First-principles data

Formula, Symmetry, System, Functional, Remark, Result
Hf2SnS2Se4, P3m1, -1% uniaxial strain along [11-20], r²SCAN+D3(BJ), -, wavenumber of the lowest-lying optical phonon at the Brillouin zone centre (negative if imaginary) 17.32 cm⁻¹
Al3AsSb2, I-4m2, -, HLE16, -, electron effective mass 0.11 m_e
LaGaAl, P-6m2, -, LDA, -, cell volume per atom 23.2 Å^3/atom
PbMn2O6, P-31m, -, SOGGA, not the ground state, cell volume per atom 10.7 Å^3/atom
GdTeF, P4/nmm, -, SevenNet-l3i5+D3(BJ) (machine-learned potential), -, Voigt–Reuss–Hill shear modulus 31.71 GPa; isotropic Young's modulus in the Voigt–Reuss–Hill (VRH) scheme 84.34 GPa; C11 124.9 GPa; C12 78.56 GPa; C13 66.87 GPa; C33 89.25 GPa
CaCdHgF6, Imm2, constrained to the SrCaHgF6 lattice, HSE06, -, theoretical bandgap energy 4.42 eV
Ba3In2O5Se, P4/mmm, -, PBEsol, without LO-TO splitting, highest phonon wavenumber at q = 0 (without LO–TO splitting) 675 cm⁻¹
CaTi2Ir2, I4/mmm, pressurized to 5 GPa, PBEsol, -, electronic density of states near the Fermi level (within about 0.2 eV) 0.790 states/eV per atom
LaPt4Zn2, I4/mmm, -, r2SCAN, -, ΔEf -0.72 eV/atom
Y2H2SeS3, Pm, [010] axis strained uniaxially by +1.5%, HSE06+D3(BJ), without LO-TO splitting, highest phonon wavenumber at q = 0 (without LO–TO splitting) 2669 cm⁻¹
In3GaP2As2, Amm2, sheared by +3.38% between the [100] and [010] axes, LDA, -, ΔE vs. the undeformed cell 2.010 meV/atom; shearing stress 0.755 GPa
ZnTaN2, P4/mmm, -, HSE06, -, theoretical bandgap energy 0.00 eV